Crystal & Symmetry & Case & Method & Remark & Result \\
\hline
cubic tungsten (W) & Im$\bar{3}$m & Cl interstitial at a ⟨100⟩ edge dislocation, b = ⟨100⟩, ξ ∥ ⟨011⟩, (011) glide plane, defect repeated periodically every 8.9 Å along the line & DFT-PBEsol & - & shortest interatomic distance to Cl in the bulk crystal 2.14 Å; Löwdin charge of Cl in the bulk 0.62 e \\
aqueous-phase rupture of the Hf–N linkage in HfF$_{3}$-NHHf(OH)$_{3}$, a molecular model of surface-oxidised hafnium nitride, by H$_{2}$O$_{2}$ whose O–O bond stays unbroken & - & with 3 extra explicit water molecules and 1 M etchant, route where the new group first attaches to the metal & LC-ωPBE-D3(BJ)/SMD//B3LYP-D4 & this method missed its lab check; includes the metal's uptake of water; the metal may hold too few waters; forms with a further bridge, which can be much lower, were left out & product-complex free energy at 25 °C, referenced to the free reactants -257.8 kJ mol⁻¹ \\
Ti-alloyed polar Pca2₁ Hf$_{0.5}$Zr$_{0.5}$O$_{2}$ with Ti on 12.5% of cation sites & - & uniform switching with polar-spacer interchange, (111) film, ε$_{biax}$ = -2%, one quasirandom Hf$_{14}$Zr$_{14}$Ti$_{4}$O$_{64}$ cell & r2SCAN+rVV10 & - & average anion displacement during polarization switching, measured against the cations 0.603 Å; path-averaged Z* per anion -1.98 e \\
MgO & Fm-3m & Zn on Mg's site, net spin 1 μB at charge +1 and 0 μB at charge 0 & HSE06 + one-dimensional multiphonon theory & from an extrapolated curve; such values missed their lab check badly, and real capture can be far faster & σ$_{p}$ (direct multiphonon, 300 K, q = 0) 7.3e-19 cm²; σ$_{p}$ (direct multiphonon, 150 K, q = 0) 3.3e-19 cm²; σ$_{p}$ (direct multiphonon, 450 K, q = 0) 1.7e-18 cm²; direct multiphonon hole capture coefficient at 300 K for the defect in charge state 0 5.7e-12 cm³/s; E$_{a}$(σ$_{p}$) near 300 K, q = 0 before capture 0.05 eV \\
hydroxyl-terminated α-Al$_{2}$O$_{3}$(0001), 15.3 bridging OH per nm² & - & reaction O-AlMe(OiPr)* + H2O → O-Al(OH)(OiPr)* + CH4 (co-reactant's ligand exchange; following O-H* + AlMe2(OiPr) → O-AlMe(OiPr)* + CH4; the grafted Al is bonded to one O and one OH of the surface), 1.37 nm² simulation cell & r2SCAN+rVV10 & not checked against measurements & E(separated products, best site found) − E(separated reactants) -1.80 eV \\
amorphous SiO$_{2}$ with a surface OH density of 4.1 nm⁻² & - & band of the twist of CH2 bonded to C and N (mixed with the wag of CH2 bonded to C and N; the higher in wavenumber of 2 such; one mode per cell) at the reacting site before the step O-H* + (O)2Hf(NEtMe)2* → (O)3Hf(NEtMe)* + HNEtMe (earlier: Hf(NEtMe)4 binds at O-H and loses NEtMe as HNEtMe, then the grafted group loses NEtMe as HNEtMe to another O-H), slab model with a cell area of 1.5 nm² & DFT-PBEsol & such values missed their lab check in r2SCAN+rVV10; one small patch, and a learned potential made the glass & ω$_{harm}$ 1283 cm^-1 \\
monoclinic hafnium dioxide & - & oxygen–hafnium divacancy, on O bonded to 3 Hf at 2.08 Å on average, magnetization 0 μB per cell at charge -2 and 1 μB per cell at charge -3, not the lowest-energy form at charge -3 & HSE06 + one-dimensional multiphonon theory & such values missed their lab check badly, and real capture can be far faster & direct non-radiative multiphonon capture cross-section for electrons at 300 K, defect initially in charge state -2 1.2e-21 cm²; direct non-radiative multiphonon capture cross-section for electrons at 150 K, defect initially in charge state -2 3.2e-24 cm²; direct non-radiative multiphonon capture cross-section for electrons at 450 K, defect initially in charge state -2 1.7e-20 cm²; direct multiphonon electron capture coefficient at 300 K for the defect in charge state -2 1.1e-14 cm³/s; E$_{σ}$ for electron capture near 300 K, initial charge state q = -2 0.19 eV \\
zinc-blende gallium(III) arsenide & - & complex formed by Si replacing Ga and O replacing As, charge +1, spin 1/2, about C1 symmetry, nucleus: Ga with 4 As at 2.45 to 2.47 Å, 4.09 Å from the atom with the most spin & DFT-HSE06 & this charge is never the stable one; the isotropic part lacks core polarization & ⁶⁹Ga isotropic hyperfine coupling 106 MHz; anisotropic part (A∥ − a$_{iso}$)/2 of the ⁶⁹Ga hyperfine interaction 4.74 MHz \\